{"formula": "iPrOH adsorbed on chlorinated monoclinic HfO2(-111), with 2.3 terminal Cl and 6.9 bridging Cl per nm²", "case": "coverage 0.76 per nm², intact", "xc": "r2SCAN+rVV10", "shortest bond from adsorbate O to surface Hf [Å]": 2.41, "shortest hydrogen bond (O-H···Cl, from the adsorbate's H to the acceptor) [Å]": 2.19, "largest change in C-O bond length on adsorption [Å]": 0.028, "largest change in O-H bond length on adsorption [Å]": 0.019}